[hybrid DFT (HSE06)] ordered Cd0.75Zn0.25Se0.25Te0.75 (No. 156): theoretical direct gap E_g,dir = 1.270 eV, reciprocal of the direction-averaged inverse hole effective mass = 0.287 m_e
[hybrid DFT (HSE06)] MgHg2Pb2Te5 (No. 44): theoretical direct gap E_g,dir = 1.245 eV
[DFT (r2SCAN)] GaSc2N3 (No. 63): theoretical direct gap E_g,dir = 1.808 eV
[HSE12] ordered Ba0.5Ca0.5Al2O4 (No. 6), -2.25% biaxial strain parallel to (100), zero out-of-plane strain: theoretical direct gap E_g,dir = 6.807 eV, median photon energy of the optical transitions = 14.79 eV
[hybrid DFT (HSE06)] BaZrTi2O7 (No. 5): theoretical direct gap E_g,dir = 5.547 eV
[r²SCAN+D3(BJ)] Na2BiSbO4 (No. 5): theoretical direct gap E_g,dir = 1.525 eV
[LC-ωPBE] Cd4SSe2Te (Amm2), at 8 GPa: theoretical direct gap E_g,dir = 5.854 eV
[HSE06+D3] C28H30O2S2 (No. 2): theoretical direct gap E_g,dir = 1.662 eV, reciprocal of the direction-averaged inverse hole effective mass = 2.626 m_e
[PBEsol+D3(BJ)] Na2CdGeS4 (No. 31): theoretical direct gap E_g,dir = 1.680 eV
[GW (G0W0 from r²SCAN)] Ga3N2P (No. 36): theoretical direct gap E_g,dir = 2.950 eV
[r²SCANh] KLaTi2O6 (No. 38): theoretical direct gap E_g,dir = 3.348 eV
[HSE06@PBE] 2H-LiTaS2: theoretical direct gap E_g,dir = 2.072 eV
[evGW@r²SCAN] NaCd2InSe4 (No. 121), in the AgCd2InSe4 lattice: theoretical direct gap E_g,dir = 2.529 eV
[HSE06+D3] CS14 (No. 166), ε_biax = +3% in the (0001) plane: theoretical direct gap E_g,dir = 3.776 eV, reciprocal of the direction-averaged inverse hole effective mass = 3.100 m_e, strain energy per atom = 1.311 meV/atom, average in-plane stress (σ_xx + σ_yy)/2 (tensile > 0) = 0.290 GPa
[hybrid DFT (HSE06)] TiMnRhGe (No. 216): theoretical direct gap E_g,dir = 1.517 eV, G_Hill = 135.0 GPa, VRH Young's modulus = 338.0 GPa, elastic stiffness coefficient c11 = 394.2 GPa, elastic stiffness coefficient c12 = 143.1 GPa, elastic stiffness coefficient c44 = 141.7 GPa
[B3PW91] ordered AlP0.4As0.6 (No. 119): theoretical direct gap E_g,dir = 2.715 eV